Calculated properties

| Compound | Space group | Method | Incompressibility [GPa] |
|---|---|---|---|
| KNaSe | F-43m | PBEsol | 21 |